## MoCrSe6 [Pm, No. 6], at 1.5 GPa
DFT-r2SCAN results
remark: doubtful
mean density of states in a window of roughly ±0.2 eV centred on EF: 0.240 states/eV per atom

## LaRu3Si2 [P6/mmm, No. 191], +2% biaxial strain in the (10-10) plane, other dimensions held
DFT-PBE results
mean density of states in a window of roughly ±0.2 eV centred on EF: 0.983 states/eV per atom

## NbOTe [Cmmm, No. 65]
DFT-PBEsol results
mean density of states in a window of roughly ±0.2 eV centred on EF: 0.729 states/eV per atom

## A15 Nb3Al [Pm-3n, No. 223], +1% biaxial strain in the (110) plane
DFT-PBEsol results
mean density of states in a window of roughly ±0.2 eV centred on EF: 1.348 states/eV per atom
half-trace of the in-plane stress tensor (compression negative): 0.861 GPa

## Cu2AuSn [F-43m, No. 216]
WC results
mean density of states in a window of roughly ±0.2 eV centred on EF: 0.238 states/eV per atom
average Fermi velocity: 10.81 10⁵ m/s

## HfTiSe2Te2 [P3m1, No. 156], -1% biaxial strain in the (0001) plane
r²SCAN+D3(BJ) results
mean density of states in a window of roughly ±0.2 eV centred on EF: 0.236 states/eV per atom
strain energy: 2.169 meV/atom
half-trace of the in-plane stress tensor (compression negative): -1.106 GPa

## CdMn3Te4 [P-3m1, No. 164], +2% uniaxial strain along [11-20]
DFT-PBE results
remark: not the ground state
mean density of states in a window of roughly ±0.2 eV centred on EF: 0.563 states/eV per atom
spin polarization P close to the Fermi level: 19.01 %
largest atomic spin magnetic moment: 3.989 μ_B
strain energy: 1.159 meV/atom
σ (uniaxial, tension positive): 0.814 GPa

## Ag2AuSn [P3m1, No. 156], +1.5% biaxial strain in the (0001) plane
vdW-DF-cx results
mean density of states in a window of roughly ±0.2 eV centred on EF: 0.312 states/eV per atom
average Fermi velocity: 10.87 10⁵ m/s
strain energy: 2.993 meV/atom
half-trace of the in-plane stress tensor (compression negative): 1.562 GPa